DFT results

monoclinic HfO2 (P21/c), Y on Hf's site, charge +1, spin 1, about C1 symmetry | PBEsol on HSE06 geometries (remark: a lower, rearranged state exists) | net spin on all the Hf atoms: -0.07 electrons | net spin on all the O atoms: 2.07 electrons | net spin on all the Y atoms: 0.00 electrons
HfSiO4 (I4_1/amd, #141), V_{O}-V_{O}, defect charge -1, electron spin 1/2, point symmetry ~C1 | DFT-HSE06 (remark: this charge is never the stable one) | net spin on all the Hf atoms: 0.54 electrons | net spin on all the O atoms: 0.26 electrons | net spin on all the Si atoms: 0.20 electrons
HfZrO4 (Pc), interstitial N, polar orthorhombic phase, Hf and Zr in alternate (001) planes, charge +2, spin 1/2, about C1 symmetry | r2SCAN on HSE06 geometries | net spin on all the Hf atoms: 0.03 electrons | net spin on all the N atoms: 0.56 electrons | net spin on all the O atoms: 0.41 electrons | net spin on all the Zr atoms: 0.00 electrons